DFT results

PbGa4Ge3Sb4O24 in Pmm2; r2SCAN; atomic volume: 10.6 A^3/atom
triclinic Tl2ZrTa2WO11 in No. 2; r2SCAN; atomic volume: 12.9 A^3/atom
Ni2Cu4Ga6Al3 in P4/mmm; r2SCAN; atomic volume: 14.0 A^3/atom
LuScTe2 in P-3m1; r2SCAN+rVV10; atomic volume: 26.3 A^3/atom